Simulation summary

[r2SCAN+rVV10] nanosheet of WS2 with 5 layers arranged as AbA BcB AbA BaB AcA, stacking listed bottom to top, anions in uppercase: spacing between the facing atomic planes of layers 1 and 2 (from the bottom) = 3.128 Å, spacing between the facing atomic planes of layers 2 and 3 (from the bottom) = 3.119 Å, spacing between the facing atomic planes of layers 3 and 4 (from the bottom) = 3.127 Å, spacing between the facing atomic planes of layers 4 and 5 (from the bottom) = 3.128 Å
[r2SCAN + Boltzmann transport with a constant mean free path] beta-SrSi2 (I41/amd), r2SCAN structure (remark: not checked against measurements): transverse orbital magnetoresistance Δρ/ρ (averaged over three axes, with field times mean free path at 100 T nm) = 2.4 %, transverse orbital magnetoresistance Δρ/ρ (averaged over three axes, with field times mean free path at 1000 T nm) = 50 %, longitudinal orbital magnetoresistance Δρ/ρ (averaged over three axes, with field times mean free path at 100 T nm) = 1.2 %, longitudinal orbital magnetoresistance Δρ/ρ (averaged over three axes, with field times mean free path at 1000 T nm) = 21 %
[r2SCAN+rVV10] clean Ru(0001), reaction Hf(NMe2)4 → Hf(NMe2)3* + NMe2* (Hf(NMe2)4 = tetrakis(dimethylamido)hafnium) at a full inhibitor layer of hexamethyldisilazane (bound by SiMe3(NHSiMe3) → Si2C6H18N* + ½ H2; 1.9 per nm²), simulation cell cross-section 1.57 nm² (remark: not checked against measurements; an unconfirmed saddle; the inhibitors move aside, over an unknown barrier): transition-state energy (relative to the separated reactants) = 0.59 eV, activation barrier (from the adsorbed state) = 1.29 eV, shift of the transition-state energy by the inhibitor (inhibited less uninhibited surface, each at its best site) = 3.78 eV
[r2SCAN on HSE06 geometries] beta-Si3N4, silicon–nitrogen divacancy, charge +1, spin 1, on the N site with 3 Si at a mean 1.73 Å, about C1 symmetry, nucleus: N with 2 Si at 1.64 Å, 3.09 Å from the atom with the most spin: quadrupole coupling eQVzz/h of ¹⁴N = -1.07 MHz, net spin on the atom (in its Voronoi cell) = 0.167 electrons